Computed values

compound & symmetry & method & remark & result \\
\hline
MgTa2S4 & Imm2, No. 44 & r2SCAN + spin-orbit coupling & The undoped crystal's own electrons and holes change the coefficient by 10 μV/K or more up to 10¹⁸ per cm³ at 300 K, up to 10¹⁹ at 600 K and up to 10²⁰ at 900 K, and the second set's often at heavier doping and lower temperature too. Those values, of which some even have their sign reversed, hang on the gap, and on giving electrons and holes the same relaxation time. r2SCAN usually makes a gap too narrow. HSE06 gives these bands a gap of 0.48 eV & ratio of c-axis electrical conductivity to relaxation time at 300 K without doping 0.013 ×10¹⁸ per Ω m s; ratio of c-axis electrical conductivity to relaxation time at 600 K without doping 0.41 ×10¹⁸ per Ω m s; ratio of c-axis electrical conductivity to relaxation time at 900 K without doping 1.8 ×10¹⁸ per Ω m s \\
Mg2AuGaSe4 & I-42m, No. 121 & r2SCAN + spin-orbit coupling & The undoped crystal's own electrons and holes change the coefficient by 10 μV/K or more up to 10¹⁸ per cm³ at 900 K, and the second set's often at heavier doping and lower temperature too. Those values hang on the gap, and on giving electrons and holes the same relaxation time. r2SCAN usually makes a gap too narrow. HSE06 gives these bands a gap of 1.85 eV & intrinsic conductivity per unit relaxation time (σ/τ) at T = 900 K 0.0042 ×10¹⁸ per Ω m s \\
Cd2OS & Cm, No. 8 & r2SCAN + spin-orbit coupling & The undoped crystal's own electrons and holes change the coefficient by 10 μV/K or more up to 10¹⁸ per cm³ at 600 K and up to 10¹⁹ at 900 K, and the second set's often at heavier doping and lower temperature too. Those values, of which some even have their sign reversed, hang on the gap, and on giving electrons and holes the same relaxation time. r2SCAN usually makes a gap too narrow. HSE06 gives these bands a gap of 1.19 eV & intrinsic conductivity per unit relaxation time (σ/τ) at T = 300 K 5e-05 ×10¹⁸ per Ω m s; intrinsic conductivity per unit relaxation time (σ/τ) at T = 600 K 0.030 ×10¹⁸ per Ω m s; intrinsic conductivity per unit relaxation time (σ/τ) at T = 900 K 0.30 ×10¹⁸ per Ω m s \\
ordered W0.5Mo0.5O3 & Amm2, No. 38 & r2SCAN + spin-orbit coupling & - & intrinsic σ/τ along the a axis at 900 K 0.00059 ×10¹⁸ per Ω m s; intrinsic b-axis conductivity per unit relaxation time (σ_b/τ) at T = 900 K 0.00022 ×10¹⁸ per Ω m s; ratio of c-axis electrical conductivity to relaxation time at 900 K without doping 0.00023 ×10¹⁸ per Ω m s \\
CuAu-ordered CuInS2 & P-4m2 & HSE06 + spin-orbit coupling & - & intrinsic σ/τ along the a axis at 600 K 9.4e-05 ×10¹⁸ per Ω m s; intrinsic σ/τ along the a axis at 900 K 0.0068 ×10¹⁸ per Ω m s; ratio of c-axis electrical conductivity to relaxation time at 600 K without doping 0.00010 ×10¹⁸ per Ω m s; ratio of c-axis electrical conductivity to relaxation time at 900 K without doping 0.0071 ×10¹⁸ per Ω m s \\
hexagonal GeSb2Te4 & R-3m, No. 166 & HSE06 + spin-orbit coupling & - & intrinsic σ/τ along the a axis at 300 K 0.018 ×10¹⁸ per Ω m s; intrinsic σ/τ along the a axis at 600 K 0.44 ×10¹⁸ per Ω m s; intrinsic σ/τ along the a axis at 900 K 1.9 ×10¹⁸ per Ω m s; ratio of c-axis electrical conductivity to relaxation time at 300 K without doping 0.0016 ×10¹⁸ per Ω m s; ratio of c-axis electrical conductivity to relaxation time at 600 K without doping 0.070 ×10¹⁸ per Ω m s; ratio of c-axis electrical conductivity to relaxation time at 900 K without doping 0.51 ×10¹⁸ per Ω m s \\
Zr3Ni4Ge4 & Immm, No. 71 & HSE06 + spin-orbit coupling & - & intrinsic conductivity per unit relaxation time (σ/τ) at T = 300 K 95 ×10¹⁸ per Ω m s; intrinsic conductivity per unit relaxation time (σ/τ) at T = 600 K 110 ×10¹⁸ per Ω m s; intrinsic conductivity per unit relaxation time (σ/τ) at T = 900 K 120 ×10¹⁸ per Ω m s \\
K2CdPb & Cmcm, No. 63 & r2SCAN + spin-orbit coupling & The undoped crystal's own electrons and holes change the coefficient by 10 μV/K or more up to 10¹⁸ per cm³ at 300 K, up to 10²⁰ at 600 K and up to 10²⁰ at 900 K, and the second set's often at heavier doping and lower temperature too. Those values, of which some even have their sign reversed, hang on the gap, and on giving electrons and holes the same relaxation time. r2SCAN usually makes a gap too narrow. HSE06 gives these bands a gap of 0.36 eV & intrinsic conductivity per unit relaxation time (σ/τ) at T = 300 K 0.042 ×10¹⁸ per Ω m s; intrinsic conductivity per unit relaxation time (σ/τ) at T = 600 K 1.2 ×10¹⁸ per Ω m s; intrinsic conductivity per unit relaxation time (σ/τ) at T = 900 K 4.4 ×10¹⁸ per Ω m s \\